First-principles data

Compound, Method, Interatomic distance from gallium to the carbon atom of the leaving ligand in the reactant [Å], Summed Wiberg-Mayer bond order to the departing ligand, Relaxed bond force constant k_relaxed for the bond that dissociates [N/m], q_Bader(leaving ligand) in the reactant [e], Vertical electronic dissociation energy (unrelaxed fragments) [kJ/mol]
gas-phase reaction Ga(nPr)Cl2 → GaCl2 + nPr, PBE0-D3(BJ), 1.945, 0.88, 234, -0.27, 334
the gas-phase reaction GaMeF2 → GaF2 + Me, PBE0-D3(BJ), 1.922, 0.91, 259, -0.29, 363